Compound & System & Functional & Remark & Result \\
\hline
HCOOH(ads) → HCOO(ads) + H(ads) on Ru(0001) with 1.3 nm⁻² of preadsorbed 2,3-dimethylbutadiene & 1.59 nm² cell, dmbd: 2,3-dimethylbutadiene & harmonic transition-state theory on RPBE//rev-vdW-DF2 & - & log10 k$_{f}$(200 °C) in s⁻¹ 11.4; log10 k$_{f}$(300 °C) in s⁻¹ 11.7; log10 k$_{f}$(400 °C) in s⁻¹ 12.0; log10 of the reverse rate coefficient in s⁻¹ per surface site at 300 °C, for unit coverages of the reacting species 4.0 \\
reaction Cu(Cp)* + H* → Cu* + CpH* on Al/Cu-terminated θ-CuAl2(101) & - & harmonic transition-state theory on rev-vdW-DF2 & this method missed its lab check on barriers; the saddle is only one stage's, and another may be higher; DFT didn't follow the whole path & log10 of the forward rate constant in site⁻¹ s⁻¹ at 200 °C and unit coverages 3.6; log10 of the forward rate constant in site⁻¹ s⁻¹ at 300 °C and unit coverages 5.3; log10 of the forward rate constant in site⁻¹ s⁻¹ at 400 °C and unit coverages 6.5; log10 of the reverse rate coefficient in s⁻¹ per surface site at 300 °C, for unit coverages of the reacting species 11.3 \\
reaction Co(tmeda)Cl* + Al(C2H5)3Cl* → Co(tmeda)(C2H5)Cl* + Al(C2H5)2Cl* on Al/Co-terminated CoAl(110) & tmeda: tetramethylethylenediamine & harmonic transition-state theory on optB88-vdW//rev-vdW-DF2 & the same calculation in rev-vdW-DF2 missed its lab check on barriers; the program warned about an electronic state; only an estimate, as no saddle converged & log10 of the forward rate constant in site⁻¹ s⁻¹ at 200 °C and unit coverages -7.4; log10 of the forward rate constant in site⁻¹ s⁻¹ at 300 °C and unit coverages -3.9; log10 of the forward rate constant in site⁻¹ s⁻¹ at 400 °C and unit coverages -1.4; log10 of the reverse rate coefficient in s⁻¹ per surface site at 300 °C, for unit coverages of the reacting species -2.7 \\
SiH$_{4}$* + Cl* → SiH$_{3}$* + HCl* on Ir(111) predosed to 7.8 Cl per nm² & 1.03 nm² surface supercell & harmonic transition-state theory on optB88-vdW//rev-vdW-DF2 & the same calculation in rev-vdW-DF2 missed its lab check on clean surfaces' barriers; a pose with a barely broken bond is lower; an adsorbed state may be short-lived; only a state on top of the layer, and a chemisorbed one may have been missed; it may split as it lands; the search may have missed a lower arrangement of the layer; only an estimate, as no saddle converged & log10 of the forward rate constant in site⁻¹ s⁻¹ at 200 °C and unit coverages 13.0; log10 of the forward rate constant in site⁻¹ s⁻¹ at 300 °C and unit coverages 13.1; log10 of the forward rate constant in site⁻¹ s⁻¹ at 400 °C and unit coverages 12.6 \\
adsorbed CH$_{3}$CH$_{2}$I → adsorbed CH$_{2}$CH$_{2}$I + adsorbed H on Rh(111) bearing 2.5 Me-amd ligands per nm² & 1.57 nm² cell, Me-amd: N,N'-dimethylacetamidinate & harmonic transition-state theory on r2SCAN+rVV10//rev-vdW-DF2 & the same calculation in rev-vdW-DF2 missed its lab check on clean surfaces' barriers; the slab's lower magnetic state isn't used; may be too fast, as any rise to the separated fragments isn't counted; a reactant or product has no intact minimum & log10 k$_{f}$(200 °C) in s⁻¹ 3.2; log10 k$_{f}$(300 °C) in s⁻¹ 4.8; log10 k$_{f}$(400 °C) in s⁻¹ 6.0; base-10 logarithm of the reaction probability per incident gas molecule at 300 °C, if not blocked by the layer -0.8 \\
reaction MoCp2Cl2* + Zn* → MoCp2Cl* + ZnCl* on Mo(110) precovered with 14.3 Zn per nm² & 1.75 nm² surface supercell & harmonic transition-state theory on RPBE//rev-vdW-DF2 & the path may rise further; only an estimate, as no saddle converged; may be too fast, as any rise to the separated fragments isn't counted & log10 of the forward rate constant in site⁻¹ s⁻¹ at 200 °C and unit coverages 9.7; log10 of the forward rate constant in site⁻¹ s⁻¹ at 300 °C and unit coverages 10.2; log10 of the forward rate constant in site⁻¹ s⁻¹ at 400 °C and unit coverages 10.5 \\
reaction Cu(P(CH3)3)(Cp)* → Cu(cyclo[CCHCHCHCH])(P(CH3)3)* + H* on Al/Cu-terminated η2-CuAl(001) (axes b < c < a) & - & harmonic transition-state theory on optB88-vdW//rev-vdW-DF2 & the same calculation in rev-vdW-DF2 missed its lab check on barriers & log10 k$_{f}$(200 °C) in s⁻¹ 3.0; log10 k$_{f}$(300 °C) in s⁻¹ 4.8; log10 k$_{f}$(400 °C) in s⁻¹ 6.1; log10 of the reverse rate coefficient in s⁻¹ per surface site at 300 °C, for unit coverages of the reacting species -1.0; reactive sticking coefficient at 300 °C (log10) 0.0 \\
SiIN(C(CH$_{3}$)(NCH$_{3}$))(CH$_{3}$)(ads) → SiN(C(CH$_{3}$)(NCH$_{3}$))(CH$_{3}$)(ads) + I(ads) on NiSi(010) with Ni/Si termination (axes b < a < c) & - & harmonic transition-state theory on RPBE//rev-vdW-DF2 & - & log10 k$_{f}$(200 °C) in s⁻¹ 10.2; log10 k$_{f}$(300 °C) in s⁻¹ 10.5; log10 k$_{f}$(400 °C) in s⁻¹ 10.8; log10 of the reverse rate coefficient in s⁻¹ per surface site at 300 °C, for unit coverages of the reacting species 5.5 \\